Computed values

[r2SCAN on HSE06 geometries] monoclinic hafnium(IV) oxide, (Ta(Hf)–C(O)) defect complex, charge -2, spin 1/2, on the O site with 4 Hf at a mean 2.20 Å, about C1 symmetry, nucleus: C with 1 Ta at 2.03 Å and 3 Hf at 2.14 to 2.19 Å, part of the defect, 2.03 Å from the atom with the most spin: local spin population from Voronoi analysis = 0.012 electrons
[HSE06] elemental silicon (Si), (Cr(i)–In(Si)) defect complex, charge +1, spin 2, about Cs symmetry, nucleus: Si with 3 Si at 2.34 to 2.36 Å, 1 In at 2.67 Å and 1 Cr at 2.71 Å, 2.71 Å from the atom with the most spin, mean of 2 alike: local spin population from Voronoi analysis = -0.040 electrons, N_s↑ − N_s↓ in the atom's PAW sphere = -0.005 electrons, atomic p spin population ρ_p (PAW sphere) = -0.025 electrons, N_d↑ − N_d↓ in the atom's PAW sphere = 0.001 electrons
[HSE06] 3C-carborundum, (N(C)–B(C)) defect complex, 3C polytype, charge +1, spin 1/2, about Cs symmetry, nucleus: Si with 4 C at 1.88 to 1.90 Å, 4.76 Å from the atom with the most spin, mean of 2 alike: local spin population from Voronoi analysis = 0.012 electrons, atomic p spin population ρ_p (PAW sphere) = 0.007 electrons, N_d↑ − N_d↓ in the atom's PAW sphere = 0.003 electrons